Calculated properties

Within TASK, O vacancy with added Cl near the amorphous SiO₂/amorphous InGaZnO₄ interface (model 2) (5.7 Å into the amorphous SiO2 from interface 1) (remark: one site in one model; one charge is only metastable; the same calculation in HSE06 missed its lab check) is found to have a transition level above valence band of amorphous InGaZnO4 (+1/0) of 2.91 eV.

defect complex of an oxygen vacancy and an added hydrogen atom near the a-Al₂O₃/a-InGaZnO₄ heterointerface (0.4 Å into the amorphous Al2O3 from interface 2) was studied in HISS (remark: one site in one model; a metastable level in HSE06; the passivant doesn't stay bonded at the defect; includes a wider rearrangement of the stack; the same calculation in HSE06 missed its lab check), where its transition level above valence band of amorphous InGaZnO4 (+2/+1) equals 2.64 eV.

defect complex of an oxygen vacancy and an added hydrogen atom near the a-HfO₂/a-InGaZnO₄ heterointerface (1.1 Å into the amorphous HfO2 from interface 1) was studied in DFT (r2SCAN) (remark: one site in one model; one charge is only metastable; the passivant doesn't stay bonded at the defect; a nearby site is lower; a lower state of another sort isn't counted; includes a wider rearrangement of the stack; the same calculation in HSE06 missed its lab check), where its transition level above valence band of amorphous InGaZnO4 (+3/+1) equals 2.59 eV.